Simulation summary

Formula & Space group & Case & Functional & Remark & Result \\
\hline
Rb$_3$NiH$_6$ & Fm-3m, #225 & - & BLYP & - & volume 17.7 Å3/atom \\
Co$_4$Au$_5$In & P4/mmm, #123 & - & r2SCAN & doubtful: it relaxed to a cell whose proportions differ from the given one's by over 8% & lowest zone-centre optic mode frequency (negative when imaginary) 17.61 cm-1 \\
TaMnIrNi & Pmmm & - & vdW-DF-C09 & - & density of states within about 0.2 eV of the Fermi energy 0.855 states/eV per atom; mean Fermi speed 3.255 10⁵ m/s; spin polarisation in the vicinity of the Fermi level 9.16 %; largest local magnetic moment (spin contribution) 1.874 μ_B \\
Rh$_3$Co$_4$Ag & Cm, #8 & - & PET-OMat-S (machine-learned potential) & - & Hill shear modulus 73.49 GPa; VRH-averaged elastic modulus E 194.0 GPa; Poisson's ratio (Hill) 0.320; aggregate compressional wave velocity V$_P$ 5.179 km/s; polycrystalline transverse sound velocity 2.663 km/s; Debye temperature Θ$_D$ from the average sound velocity 377.0 K \\
Ta$_3$W$_2$Co & Cmmm, #65 & - & PBEsol & - & formation enthalpy -0.08 eV atom⁻¹ \\
HfZr$_4$N$_5$ & I4/mmm, #139 & under biaxial strain of +2.4% in the (001) plane, other dimensions fixed & PBEsol & - & calculated band gap 0.00 eV \\
GaNbO$_4$ & P1, #1 & - & PBEsol & - & formation enthalpy -2.39 eV atom⁻¹ \\
K$_2$ZrI$_4$Br$_2$ & I4/m, #87 & - & TM & - & calculated band gap 2.03 eV \\